Calculated properties

[GGA-PBE] Cd2H3F in Pn-3m, No. 224 (remark: doubtful: it includes the strain energy of another functional's geometry): alloy formation enthalpy from the Fm-3m parent compounds CdF2 and CdH2 = -4.709 meV atom⁻¹
[PBEsol0] Cd4H5F3 in P-43m (remark: doubtful: it includes the strain energy of another functional's geometry): alloy formation enthalpy from the Fm-3m parent compounds CdF2 and CdH2 = -18.88 meV atom⁻¹